First-principles data

Calculations on LiAg in I4_1/amd, #141 with PBE+D4 (remark: doubtful: it includes the strain energy of another functional's geometry) yield a formation enthalpy of -0.1 eV/atom. With PBEsol, we obtain for the (10-10) face of Re3Co in P6_3/mmc, #194 (4.6 Å thin film) a mean density of states in a window of roughly ±0.2 eV centred on E_F of 1.033 states/eV per atom. Calculations on the (11-20) surface of Mg2ZnO3 in P-3m1 (9.0 Å film) with PBEsol yield a mean nearest-neighbour distance of 2.032 Å, a film thickness (nucleus to nucleus) of 7.423 Å and a separation of the closest pair of atoms of 1.984 Å. With r²SCAN+D3(BJ)-ATM, we obtain for TeSe3 in P3_121, #152 (remark: doubtful: it relaxed to a cell whose proportions differ from the given one's by over 8%) a ΔE_mix vs. P3121 Te and P3121 Se of 10.99 meV/atom. Calculations on an atomically thin sheet of WMo3S8 in Cm, #8 (1L nanosheet) with PET-OMat-S+D3(BJ) (machine-learned potential) yield a cleavage energy of 0.5 J/m2. Calculations on the (11-20) surface of GdYSb2 in R-3m (4.4 Å film) with PBE yield a mean nearest-neighbour distance of 2.984 Å, a film thickness (nucleus to nucleus) of 2.582 Å and a separation of the closest pair of atoms of 2.977 Å. Calculations on the (010) face of Pb6SSe5 in C2/m, #12 (13.1 Å thin film) with PBE yield a CBM depth below vacuum of 3.8 eV. In the lab, ZnSe (F-43m) shows an ionisation energy of 6.82 eV (vacuum-cleaved surface). Calculations on the (10-10) face of wurtzite ZnSe (13.8 Å thin film) with HSE06@PBE yield an IP of 6.3 eV. With PBE+D4, we obtain for an atomically thin sheet of Ga6Te3Se2S (remark: doubtful: it includes the strain energy of another functional's geometry) a formation enthalpy of -0.3 eV/atom. In the lab, NiSi2 (Fm-3m) shows a work function of 5.03 eV. Calculations on the (111) face of fluorite-type NiSi2 (12.4 Å thin film) with vdW-DF-cx yield a workfunction of 4.5 eV. With PET-OMAD-S (machine-learned potential), we obtain for the (101) face of TiV4Si3 in I4/mcm, #140 (6.3 Å thin film) a surface energy of 2.3 J/m2. Calculations on the (11-20) face of delafossite PdCoO2 in R-3m, #166 (4.3 Å thin film) with PBEsol yield a mean density of states in a window of roughly ±0.2 eV centred on E_F of 0.974 states/eV per atom. Calculations on MgZnGaAl3O8 in R3m, #160 with PBE+D3(BJ) yield a formation enthalpy of -2.7 eV/atom. Calculations on the (010) surface of alpha-PbF2 in Pnma (5.8 Å film) with r2SCAN yield a CBM depth below vacuum of 1.5 eV. Calculations on Ni2ZnO4 in I4_1/a, #88 with PBE yield a net magnetization of 0.3 μB per atom. Calculations on a neutral Ge-on-Se antisite (next to 3 Ge and 3 Se) in GeSb2Se4 in R-3m (28-atom cell, from the pure elements) with PET-OMat-S (machine-learned potential) yield an E_f of 0.1 eV.